[rev-vdW-DF2] the reaction SiI2OCH(CH3)2* → SiIOCH(CH3)2* + I* on Si-terminated C49-TiSi2(021) (axes a < c < b) (remark: the saddle is mainly another motion than the bond's breaking): d(Si–I) at the transition state for the bond being cleaved = 2.62 Å, abs(ν_imag) at the TS, rigid slab = 10 cm-1, net Bader charge on the adsorbate in the activated complex = -0.66 e, ZPE difference between transition state and initial state = -0.02 eV
[rev-vdW-DF2] cyclo[CH(SiI₂)CHCHCHCH](ads) → cyclo[CH(SiI)CHCHCHCH](ads) + I(ads) on Mo/Si-terminated MoSi₂(110) (tetragonal phase) (remark: the saddle has no imaginary mode on a rigid slab): d(Si–I) at the transition state for the bond being cleaved = 3.52 Å, net Bader charge on the adsorbate in the activated complex = -1.81 e, ZPE difference between transition state and initial state = -0.01 eV
[rev-vdW-DF2] SiH₂I₂* dissociating into SiH₂I* and I* on Ni/Si-terminated NiSi (111) precovered with 1.9 1-dimethylamino-2-propoxide per square nanometre, 1.54 nm² cell, dmap: 1-dimethylamino-2-propoxide (remark: the layer has a lower arrangement that the search missed): d(Si–I) at the transition state for the bond being cleaved = 2.99 Å, abs(ν_imag) at the TS, rigid slab = 43 cm-1, net Bader charge on the adsorbate in the activated complex = -0.60 e, ZPE difference between transition state and initial state = 0.00 eV